First-principles data

| compound | case | method | remark | In 1s BE shift (initial state only) vs. mean In BE of the defect-free film [eV] | initial-state In 1s core-level binding energy shift relative to the same atom in the defect-free structure [eV] |
|---|---|---|---|---|---|
| amorphous InGaZnO4 (cooled at 270 K/ps) | In atom (bonded to 6 O; to 5 O without the defect; 2.87 Å from the defect) at interstitial H (charge -1; as a hydroxyl; nearest metals Ga at 2.5 Å, Zn at 2.6 Å, Zn at 2.7 Å, In at 2.7 Å and Zn at 2.8 Å) | r2SCAN | not checked against measurements; a learned potential made the glass; it may ionize in a larger cell; metals trap two of the electrons, and in HSE06 such forms are almost never as stable as charge +1; includes a lasting rearrangement of the glass; without the cell's charged background, about 0.2 eV higher per unit of positive charge; with the core hole its sign may differ | -0.02 | -0.27 |